Calculated properties

Formula, System, Theory, Remark, Photon energy at which the O K-edge absorption cross section first reaches 0.25 Mb [eV], "E_centroid (O K-edge XAS, 528–548 eV) [eV]", O K-edge XAS peak position (1st of 2 peaks) [eV], O K-edge photoabsorption peak location (no. 2 of 2) [eV]
amorphous InGaZnO4 (a-InGaZnO4), "O atom (neighbours Ga at 1.89 Å (which has 4 O), Ga at 1.90 Å (5 O), In at 2.08 Å (6 O)), defect-free quenched configuration #2, spectral broadening 1 eV, measured ZnO peak used as the energy calibration standard", r²SCAN with half a core hole, such values missed their lab check; a learned potential made the glass, 532.37, 539.19, 534.4, 540.3